Calculated properties

A neutral Rb vacancy in Rb2Cd2OSe2 in C2/m (28-atom cell, from the pure elements) was studied in GAM (remark: doubtful: it includes the strain energy of another functional's geometry), where its E_form equals 2.7 eV.

A Sc dopant on a Cu site in PtCu₃ in Pm3̄m (site fraction 1/24) was studied in optB86b-vdW, where its average DOS within approximately ±0.4 eV of the Fermi level equals 0.355 states/eV per atom.

ZrNbGa in P4/nmm was studied in SevenNet-l3i5 (machine-learned potential), where its lowest ω_opt(Γ) (< 0 if imaginary) equals 82.64 cm-1.

A neutral Se-on-Sb antisite (site 2 of 2) in Ge₃Sb₂Se₂Te₄ in Cm (33-atom supercell, referenced to the pure elements) was studied in rVV10, where its E_form equals 0.8 eV.